Calculated properties

aqueous-phase [Cu(C3H6NO2)(H2O)4]+, octahedral, doublet, ligand bound by 1 amine N and 1 carboxyl O; ligand, in any protonation state: β-alaninate
functional: ωB97M-V/SMD//B3LYP-D4 with no outer waters
Wiberg index of the copper–carboxyl oxygen bond: 0.24
Wiberg index of the copper–amine nitrogen bond: 0.28
minimum Cu–water Wiberg bond order: 0.06
max. WBI(Cu–OH2): 0.15